Compound; System; Theory; Remark; Soft-mode frequency along a [cm-1]; Soft-mode frequency along b [cm-1]; Soft-mode frequency along c [cm-1]; Soft-mode share of the ionic permittivity along a; Soft-mode share of the ionic permittivity along b; Soft-mode share of the ionic permittivity along c
anatase TiO2:La,W (2 La and 1 W at Ti sites, 16-formula-unit cell); most stable arrangement identified, P1 cell fully relaxed at 0 GPa, ideal anatase axis convention with a ≤ b; DFT-PBEsol; "the same calculation in r2SCAN+rVV10 missed its lab check; the cell is polar, so this may be a frozen ferroelectric's response"; 228; 74; 279; 0.13; 0.13; 0.12
anatase TiO2:Zn,Ta (1 Zn and 2 Ta at Ti sites, 16-formula-unit cell); lowest-energy config. found, stress = 0, SG P-4m2, ideal anatase axes, a ≤ b; r2SCAN+rVV10; this method missed its lab check; 102; 102; 325; 0.10; 0.10; 0.34
BaTiO3 (perovskite, 8 f.u.) with 1 Zn-for-Ti and 2 Nb-for-Ti substitutions; zero-stress geometry with Cm symmetry, lowest-energy atomic arrangement found, axes chosen so that a_pc ≤ b_pc ≤ c_pc; r2SCAN+rVV10; "this method missed its lab check; the cell is polar, so this may be a frozen ferroelectric's response"; 94; 135; 135; 0.69; 0.12; 0.12
CaTiO3 (perovskite, 8 f.u.) with 1 Zn-for-Ti and 2 Nb-for-Ti substitutions; zero-stress geometry in P1, lowest-energy atomic arrangement found, axes chosen so that a_pc ≤ b_pc ≤ c_pc; r2SCAN+rVV10; "this method missed its lab check; the cell is polar, so this may be a frozen ferroelectric's response"; 78; 63; 63; 0.34; 0.25; 0.18
Ba-site-substituted BaTiO3 in the perovskite structure (2 Pb per 8 f.u.); SG Cm, 1 SQS, stress = 0, pseudocubic a ≤ b ≤ c; DFT (LDA); "the same calculation in r2SCAN+rVV10 missed its lab check; the cell is polar, so this may be a frozen ferroelectric's response"; 49; 49; 49; 0.14; 0.14; 0.39
rock-salt CaO supercell with 1 of its 16 Ca atoms replaced by Be; equilibrium R3m lattice, pseudocubic axes a, b, c from shortest to longest; DFT (LDA); the same calculation in r2SCAN+rVV10 missed its lab check; 277; 277; 277; 0.18; 0.18; 0.18
rutile TiO2 with 2 In for Ti and 1 Mo for Ti in 16 formula units; lowest arrangement found, stress-free, space group P1, the ideal rutile cell's axes a ≤ b; r2SCAN+rVV10; "this method missed its lab check; the rutile cell can't hold a distortion that may lower it; undoped rutile TiO2 comes out much too soft"; 87; 87; 76; 0.11; 0.10; 0.35
perovskite CaTiO3 with 6 Ca replaced by Nd and 6 Ti by Al in a supercell of 8 formula units; one quasi-random supercell, stress: none, space group: Pm, pseudocubic axes: a ≤ b ≤ c; DFT (LDA); the same calculation in r2SCAN+rVV10 missed its lab check; 195; 171; 171; 0.61; 0.13; 0.12
Ruddlesden-Popper-type Ba5Zr4O13; C2/c, zero stress, ideal RP cell axes, a ≤ b; DFT-PBEsol; "the same calculation in r2SCAN+rVV10 missed its lab check; its symmetry isn't settled"; 96; 96; 120; 0.12; 0.12; 0.41
rutile TiO2 with 1 Zn for Ti and 1 W for Ti in 16 formula units; lowest arrangement found, stress-free, space group Fmm2, the ideal rutile cell's axes a ≤ b; DFT-PBEsol; "the same calculation in r2SCAN+rVV10 missed its lab check; the cell is polar, so this may be a frozen ferroelectric's response; its symmetry isn't settled; undoped rutile TiO2 comes out much too soft"; -9; -9; 47; 0.94; 0.94; 0.61
LaLuO3 with the perovskite structure; pseudomorphic (111) layer, equibiaxial strain -2%, crystal symmetry P21/c, pseudocubic axis convention a ≤ b ≤ c; r2SCAN+rVV10; "this method missed its lab check; r2SCAN+rVV10 missed a lab check of how strain shifts anatase's soft mode"; 94; 137; 137; 0.25; 0.17; 0.17
rutile TiO2–GeO2 with (101) superlattice ordering; alternating 3 and 1 cation planes, zero stress, space group P21/c, ideal rutile axes; r2SCAN+rVV10; "this method missed its lab check; undoped rutile TiO2 comes out much too soft"; 69; 119; 69; 0.40; 0.30; 0.35
perovskite BaTiO3 with 2 Nd for Ba and 2 Al for Ti in 8 formula units; one quasi-random cell, stress-free, space group Cm, pseudocubic axes a ≤ b ≤ c; DFT-PBEsol; "the same calculation in r2SCAN+rVV10 missed its lab check; the cell is polar, so this may be a frozen ferroelectric's response"; 52; 86; 86; 0.64; 0.16; 0.16
rutile TiO2 with 1 Ti replaced by Ga and 1 by V in a supercell of 16 formula units; space group Cm, lowest-energy configuration sampled, fully relaxed at zero pressure, a ≤ b in the parent rutile frame; r2SCAN+rVV10; "this method missed its lab check; the cell is polar, so this may be a frozen ferroelectric's response; undoped rutile TiO2 comes out much too soft"; 79; 79; 77; 0.45; 0.45; 0.31
anatase TiO2:B,Ta (1 B and 1 Ta at Ti sites, 16-formula-unit cell); most stable arrangement identified, P1 cell fully relaxed at 0 GPa, ideal anatase axis convention with a ≤ b; DFT (LDA); "the same calculation in r2SCAN+rVV10 missed its lab check; the cell is polar, so this may be a frozen ferroelectric's response"; 258; 254; 341; 0.22; 0.30; 0.28